## MoSeBr [F$\bar{4}$3m, no. 216]
HSE results
theoretical band gap: 1.72 eV

## Sc-Hf-Nb-Al compound ScHfNbAl$_3$ [R3m, no. 160]
a learned potential, on a structure that the potential relaxed and DFT didn't results
volume by a learned potential, on a structure that it relaxed and DFT didn't: 18.47 Å³ per atom
formation energy by a learned potential, on a structure that it relaxed and DFT didn't: -0.417 eV per atom
energy above rivals by a learned potential, on a structure that it relaxed and DFT didn't: 33 meV per atom

## W4Pt2C3 [P63/mmc]
r²SCAN results
formation energy: -0.09 eV per atom

## yttrium manganese silicide Y$_2$MnSi$_4$ [Amm2, no. 38]
r²SCAN results
magnetic moment: 0.00 μB per atom

## rhodium titanium telluride Rh$_2$TiTe$_6$ [P$\bar{3}$m1, no. 164]
r2SCAN+D4 results
formation energy: -0.55 eV per atom

## magnesium zirconium nitride MgZrN$_2$ [R$\bar{3}$m, no. 166]
HSE results
theoretical least direct gap: 3.17 eV
theoretical band gap with spin-orbit coupling: 2.02 eV

## calcium iridium oxide Ca$_4$IrO$_6$ [R$\bar{3}$c, no. 167]
r²SCAN results
density: 5.33 g/cm³
energy above competing phases: 31 meV/atom
cohesive energy: 5.54 eV/atom
states at Fermi level: 0.07 per eV per atom

## V2Fe2RuTe [I4/mmm]
r2SCANh results
density: 6.82 g/cm³
energy above competing phases: 291 meV/atom

## Ta$_5$B$_2$C$_4$ [P6$_3$/mmc, no. 194]
r²SCAN results
formation energy: -0.69 eV per atom

## zirconium aluminum nitride Zr$_2$AlN [Pmmn, no. 59]
r²SCAN results
density: 5.83 g/cm³
energy above competing phases: 50 meV/atom
cohesive energy: 6.15 eV/atom
states at Fermi level: 0.36 per eV per atom

## Os$_2$SbP$_7$ [P1, no. 1]
r²SCAN results
electronic permittivity by r2SCAN: 19.29

## wurtzite magnesium sulfide
HSE results
theoretical band gap: 4.57 eV